{"formula": "bare Co(0001)", "case": "surface Co atom (bonded to 9 Co, and to O of the adsorbate; 0.1 Å above the adsorbate-free surface's top heavy atom) beside intact adsorbed H2O2, coverage 1.19 per nm²", "xc": "r2SCAN+rVV10", "remark": "at best metastable, as a reacted form is lower", "shortest bond length Co-Co [Å]": 2.47, "longest bond length Co-Co [Å]": 2.49, "bond length Co-O (to the adsorbate) [Å]": 2.11}